DFT results

According to r2SCAN+D3(BJ), substitutional C in orthorhombic black P (substitution level 1/24) has an a-axis length of 3.254 Å, a unit-cell edge length b of 10.41 Å, a unit-cell parameter c of 4.446 Å, an average distance from the dopant site to its 3 nearest neighbors of 1.792 Å and a change in average atomic volume of -2.689 %.
According to DFT-HSE06, KNaIn2I4 [P2/m] has an a-axis length of 8.498 Å, a unit-cell edge length b of 4.898 Å and a unit-cell parameter c of 8.565 Å.
According to DFT-r2SCAN, a Bi substitutional on Mg (site 2 of 2) in orthorhombic Mg₃V₂O₈ [Cmce] (substitution level 1/6) has an a-axis length of 6.264 Å, a unit-cell edge length b of 11.69 Å, a unit-cell parameter c of 8.326 Å, an average distance from the dopant site to its 6 nearest neighbors of 2.320 Å and a change in average atomic volume of 6.607 %.
According to r2SCAN+rVV10, monoclinic HgS [C2] has an a-axis length of 14.42 Å, a unit-cell edge length b of 8.318 Å and a unit-cell parameter c of 9.534 Å.